First-principles data

Compound; Space group; Case; Theory; Result
CsLiHgS2; Cmme; Hg on Cs's site; DD-RSH-CAM; "transition level (+/−) above Ev 1.89 eV; transition level (+/−) below Ec 2.52 eV"
TiSn₃O₈; Immm; N_O, site 4h at 0 0.2 0.5; HSE06; "triple donor level (3+/2+) above Ev 0.51 eV; triple donor level (3+/2+) below Ec 3.27 eV; acceptor level (0/−) above Ev 2.24 eV; acceptor level (0/−) below Ec 1.54 eV"